Compound & System & Method & Bader charge of the reacting Zr atom at the transition state [e] & Bader charge of the reacting O atom at the transition state [e] & Bader charge of the reacting Hf atom at the transition state [e] & Bader charge of the reacting I atom at the transition state [e] \\
\hline
hydroxylated m-ZrO$_{2}$(-111) surface (4.5 bridging OH/nm²) & reaction HfI4 → HfI3* + I*, 1.33 nm² cell & r²SCAN+rVV10 & 2.63 & -1.30 & 2.32 & -0.68 \\